DFT results

Calculations on Sb substituting for Se (next to 3 W) in TaWSe4 [P-6m2] (1 in 16) with PBE+D3(BJ) yield a cell parameter a of 3.364 Å, a c of 12.64 Å, a mean dopant-site bond length (CN = 3) of 2.758 Å and a volumetric strain based on volume per atom of 0.214 %. Calculations on the (010) surface of Ga2AlAs3 [Imm2] (6.1 Å film) with PBE yield a calculated bandgap of 0.36 eV. With PBEsol, we obtain for a (11-20) slab of Mg₂Cd₂HgS₅ (magnesium cadmium mercury sulfide) [R3m, No. 160] (8.2-Å-thick slab) an ionization energy of 6.01 eV. With PBEsol, we obtain for a neutral As-on-Cu antisite (AsCu) in SrCu₂As₂ (strontium copper arsenide) [I4/mmm, No. 139] (25-atom host supercell) an average nearest-neighbor outward relaxation at the defect site of 0.170 Å and a displacement d_max of the most displaced host atom of 0.228 Å. Calculations on the (101) surface of SrNi2As2 [I4/mmm] (7.7 Å film) with rVV10 yield a density of states within about 0.2 eV of the Fermi energy of 0.560 states/eV per atom. With PBEsol, we obtain for the neutral Pb vacancy (VPb) in Au-Pb compound Au₂Pb [I4₁/amd, No. 141] ((001) biaxial strain ε = -0.8%, 24-atom cell, Pb-rich limit) a formation energy E_f of 0.95 eV. With PBE+D3(BJ), we obtain for a 2D sheet of Sb₂Se₂Te [R-3m, No. 166] (1 ML) a hole conductivity effective mass (directional harmonic mean) of 0.661 mₑ. With PBE+D2, we obtain for a (100) slab of sodium nitrite (NaNO₂) [Imm2, No. 44] (5.3-Å-thick slab) a conduction band minimum below the vacuum level of 2.98 eV.